{"compound": "PtSi5C5Sn", "space_group": "P3m1", "method": "MACE-MPA-0 (machine-learned potential)", "atomic volume [Å3/atom]": 12.6}
{"compound": "AuInSb2", "space_group": "R3m", "method": "DFT-PBE", "atomic volume [Å3/atom]": 33.0}
{"compound": "ordered Ta0.5Nb0.5InSe2", "space_group": "P-6m2", "system": "at 4.5 gigapascals", "method": "MACE-MPA-0 (machine-learned potential)", "atomic volume [Å3/atom]": 22.5}
{"compound": "Co3FeSi2O8", "space_group": "Imma", "method": "PBE+U", "atomic volume [Å3/atom]": 10.2}
{"compound": "ordered W0.25Mo0.75S2", "space_group": "Pmm2", "method": "GFN1-xTB (tight binding)", "remark": "doubtful: it relaxed to a cell whose proportions differ from the given one's by over 8%", "atomic volume [Å3/atom]": 17.6}
{"compound": "Sc2LaS4I", "space_group": "P4/mmm", "system": "ε_[100] = -3%, uniaxial", "method": "DFT-PBEsol", "atomic volume [Å3/atom]": 29.6}
{"compound": "RuVSi", "space_group": "F-43m", "method": "DFT-PBEsol", "atomic volume [Å3/atom]": 15.2}
{"compound": "NbZrN2", "space_group": "Imma", "method": "DFT-PBEsol", "atomic volume [Å3/atom]": 11.1}